We ran GGA-PBEsol on Zn3Mg4O7 (#166) (R-3m ordering, 29% unlike pairs) and found that its formation energy is -2.2 eV per atom.